trigonal Bi2O6Sr in P-31m, Ru_Bi defect, 6.25% Ru
functional: HSE06 hybrid DFT
calculated largest energy gap near the Fermi level: 2.308 eV
calculated HOMO-LUMO gap: 2.308 eV
total magnetic moment per cell: 3 μB
largest single-site spin moment (m_max): 1.791 μB
experimental value: undoped Bi2O6Sr (P-31m): optical gap 2.0 eV (diffuse reflectance)

GaAl5P2As4 in P3m1, neutral Ga-on-Al antisite (site 4 of 5), 48-atom cell
functional: DFT-LDA
calculated largest energy gap near the Fermi level: 1.331 eV
calculated HOMO-LUMO gap: 1.331 eV